gaseous AlC9F6H16NO2, the monomer of Al2(C7H10F6NO2)2(Me)4 (C7H10F6NO2 has SMILES COCCNCC([O-])(C(F)(F)F)C(F)(F)F), from the crystal with space group P21/c, 2 formula units per primitive cell, hypothetical packing copied from the In analogue
functional: rev-vdW-DF2
permanent electric dipole moment (μ): 6.65 D
lowest ω_harm: 29 cm^-1

gaseous WOF4(thf), thf: tetrahydrofuran
functional: PBE0-D3(BJ)
permanent electric dipole moment: 5.96 D
HOMO energy level: -8.72 eV
calculated frontier orbital energy gap: 5.76 eV
zero point energy: 347.5 kJ mol⁻¹
standard entropy S° at 298 K: 472 J/(mol K)
strongest IR band position (harmonic): 668 cm^-1

isolated system of one neutral phosphorus atom and one neutral rhenium atom, lowest-energy state found, μ > 0 for Re(δ+) polarity
functional: scalar-relativistic r²SCAN
μ(R = 0.6 Å): -1.51 D
μ(R = 0.7 Å): 0.19 D
μ(R = 0.8 Å): 0.67 D
μ(R = 0.9 Å): 0.55 D
μ(R = 1 Å): 1.36 D
μ(R = 1.1 Å): 1.47 D

isolated system of one neutral rhodium atom and one neutral platinum atom, lowest-energy state found, μ > 0 for Pt(δ+) polarity
functional: scalar-relativistic r²SCAN
μ(R = 1.5 Å): 0.20 D
μ(R = 1.6 Å): 0.08 D
μ(R = 1.8 Å): -0.92 D
μ(R = 2 Å): -1.83 D
μ(R = 2.2 Å): -2.27 D

gaseous InBr3(NH2Me)
functional: PBE0-D3(BJ)
permanent electric dipole moment: 5.89 D
HOMO energy level: -8.06 eV
calculated frontier orbital energy gap: 6.16 eV
zero point energy: 183.7 kJ mol⁻¹
standard entropy S° at 298 K: 455 J/(mol K)
strongest IR band position (harmonic): 1032 cm^-1

gaseous SiH3I
functional: PBE0-D3(BJ)
permanent electric dipole moment: 1.17 D
HOMO energy level: -7.75 eV
calculated frontier orbital energy gap: 6.81 eV
zero point energy: 66.1 kJ mol⁻¹
standard entropy S° at 298 K: 271 J/(mol K)
strongest IR band position (harmonic): 898 cm^-1

gaseous SnF4, name: tin tetrafluoride
functional: ωB97M-V without VV10//ωB97X-D3(BJ)
net dipole moment: 0.01 D

gaseous TiCp2Et2
functional: PBE0-D3(BJ)
permanent electric dipole moment: 1.28 D
HOMO energy level: -6.40 eV
calculated frontier orbital energy gap: 4.94 eV
zero point energy: 788.2 kJ mol⁻¹
standard entropy S° at 298 K: 510 J/(mol K)
strongest IR band position (harmonic): 835 cm^-1

isolated system of one neutral molybdenum atom and one neutral palladium atom, lowest-energy state found, μ > 0 for Pd(δ+) polarity
functional: scalar-relativistic r²SCAN
μ(R = 2.2 Å): -0.92 D

gaseous Si(CH2Ph)(NMe2)3
functional: PBE0-D3(BJ)
permanent electric dipole moment: 0.98 D
HOMO energy level: -6.00 eV
calculated frontier orbital energy gap: 5.72 eV
zero point energy: 967.4 kJ mol⁻¹
standard entropy S° at 298 K: 613 J/(mol K)
strongest IR band position (harmonic): 1022 cm^-1

isolated system of one neutral sodium atom and one neutral cesium atom, lowest-energy state found, μ > 0 for Cs(δ+) polarity
functional: scalar-relativistic r²SCAN
μ(R = 0.2 Å): 5.07 D
μ(R = 0.25 Å): 3.62 D
μ(R = 0.3 Å): 0.96 D
μ(R = 0.4 Å): -1.90 D
μ(R = 0.45 Å): -2.14 D
μ(R = 0.5 Å): -0.28 D

gaseous Si(nBu)F3
functional: PBE0-D3(BJ)
permanent electric dipole moment: 2.78 D
HOMO energy level: -9.17 eV
calculated frontier orbital energy gap: 8.87 eV
zero point energy: 347.2 kJ mol⁻¹
standard entropy S° at 298 K: 409 J/(mol K)
strongest IR band position (harmonic): 963 cm^-1

gaseous PCl3
functional: PBE0-D3(BJ)
permanent electric dipole moment: 0.50 D
HOMO energy level: -8.23 eV
calculated frontier orbital energy gap: 6.86 eV
zero point energy: 12.9 kJ mol⁻¹
standard entropy S° at 298 K: 312 J/(mol K)
strongest IR band position (harmonic): 506 cm^-1

gaseous SiCl3(OtBu)
functional: PBE0-D3(BJ)
permanent electric dipole moment: 2.78 D
HOMO energy level: -8.73 eV
calculated frontier orbital energy gap: 8.34 eV
zero point energy: 347.8 kJ mol⁻¹
standard entropy S° at 298 K: 455 J/(mol K)
strongest IR band position (harmonic): 1117 cm^-1

isolated system of one neutral vanadium atom and one neutral nickel atom, lowest-energy state found, μ > 0 for Ni(δ+) polarity
functional: scalar-relativistic r²SCAN
μ(R = 1.8 Å): -2.00 D
μ(R = 2 Å): -2.40 D

an isolated pair of neutral Ca and Sr atoms, lowest electronic state found, positive if the Sr end is positive
functional: scalar-relativistic r²SCAN
μ(R = 1.2 Å): -0.11 D
μ(R = 1.3 Å): 0.14 D
μ(R = 1.4 Å): 0.20 D
μ(R = 1.5 Å): -0.15 D
μ(R = 1.6 Å): -0.31 D
μ(R = 1.8 Å): -0.25 D